When Pb₂LaNbO₆ (Pmm2, #25) is calculated with MACE-MPA-0 (machine-learned potential), the volume is 18.2 Å3/atom.

We ran PET-MAD-S 1.6 (machine-learned potential) on caesium hafnium chloride (Fm3̄m, #225) and found that its volume is 31.8 Å3/atom.

We ran r2SCAN+D3(BJ)-ATM on Na₂LiRh₃O₆(0 1 0) (C2/m, #12) (14.1 Å thick film) and found that its EA is 3.44 eV.

When the (11-20) surface of SrCuSb (P63/mmc) (8.9 Å film) is calculated with DFT (r2SCAN), the EA is 2.69 eV.

When Sr₂HfSnO₆(1 0 0) (I4/m, #87) (8.5 Å thick film) is calculated with r2SCAN+D3(BJ), the surface formation energy is 1.60 J/m^2.

We ran DFT (PBEsol) on a neutral tungsten vacancy defect in WGeSi (Cmcm, #63) (36-atom host supercell) and found that its mean outward NN displacement Δr around the defect is -0.055 Å and its maximum change in position of a host atom is 0.202 Å.

We ran WC on SnCdTe₂(112̄0) (R3̄m, #166) (6.5 Å thick film) and found that its electron work function is 4.51 eV.

We ran PET-OMat-S (machine-learned potential) on nickel diarsenide (Fm3̄m, #225) and found that its isotropic shear modulus μ (Hill approximation) is 32.24 GPa, its VRH-averaged elastic modulus E is 88.74 GPa, its C11 is 180.8 GPa, its C12 is 89.03 GPa, its C44 is 25.38 GPa and its VRH Poisson's ratio is 0.376.

We ran HSE06@PBE on ordered CdS₀.₅Se₀.₅(101̄0) (P6₃mc, #186) (3.7 Å thick film) and found that its calculated bandgap is 2.50 eV.

When MgZn4SeTe4 (Imm2) is calculated with PET-OMat-S (machine-learned potential), the volume is 29.2 Å3/atom.

We ran DFT (PBE) on KAlSb₄ (Pnma, #62) and found that its calculated largest gap near EF is 0.219 eV and its calculated electronic gap between occupied and empty levels is 0.219 eV.

We ran DFT (PBE) on the (110) surface of GeSiO4 (C2221) (10.2 Å film) and found that its surface formation energy is 1.06 J/m^2.

We ran DFT (PBEsol) on the (11-20) surface of NaBiS2 (R-3m) (8.0 Å film) and found that its surface formation energy is 0.45 J/m^2.

When substitutional antimony on the tungsten site in ordered W₀.₂₅Mo₀.₇₅N (P3̄m1, #164) (site fraction 1/4) is calculated with DFT (PBE), the density of states within about 0.4 eV of the Fermi energy is 0.381 states/eV per atom.

We ran PBE+D3(BJ) on substitutional iron on the molybdenum site (next to 6 S) in molybdenum sulfoselenide (P3̄m1, #164) (site fraction 1/12) and found that its total spin magnetic moment of the cell is 2.002 Bohr magnetons and its maximum local spin moment is 1.262 Bohr magnetons.

We ran DFT (PBEsol) on substitutional nitrogen on the oxygen site in Li₈ZrO₆ (R3̄, #148) (8.33% N substitution) and found that its a-axis length is 5.480 Å, its c lattice constant is 15.51 Å, its mean dopant–neighbour distance over the 7 closest atoms is 2.114 Å and its atomic volume change ΔΩ/Ω0 is 1.437 %.

We ran DFT (PBEsol) on the (11-20) surface of 6R-CaSi2 (R-3m) (3.9 Å film) and found that its surface formation energy is 0.95 J/m^2.

We ran DFT (PBEsol) on P substituting for Si in Ge2SiC (P-4m2) (1 in 8) and found that its substitutional energy is -0.42 eV.

We ran DFT (PBEsol) on an indium substitutional in bct elemental tin (I4/mmm, #139) (site fraction 1/32) and found that its substitutional energy is 0.07 eV.

We ran MACE-MPA-0 (machine-learned potential) on a neutral aluminum vacancy defect (site 1 of 4) in ordered Ga₀.₂Al₀.₈Sb (Cm, #8) (30-site supercell, all Δμ = 0 relative to the elemental phases) and found that its formation energy is 1.57 eV.

We ran DFT (r2SCAN) on ordered Hf₀.₂₅Ti₀.₇₅N(0 1 0) (C2/m, #12) (6.1 Å thick film) and found that its electron work function is 3.19 eV.

When a sheet of 3R-MoTe2 (R3m) (2 layers) is calculated with PBE0@PBE (remark: doubtful), the ionization potential (IP) is 5.30 eV. In the lab, MoTe2 (P63/mmc) shows an ionisation energy of 4.9 eV ((0001) face, photoemission).

When indium metal(0 0 1) (I4/mmm, #139) (13.5 Å thick film) is calculated with DFT (PBEsol), the surface formation energy is 0.47 J/m^2. Experimentally, In (I4/mmm) has a mean surface energy of 0.674 J/m² (high temperature, near melting point).

When a sheet of NiClI (R3m) (1 layer) is calculated with MS2, the magnetization M is 0.67 μ_B/atom.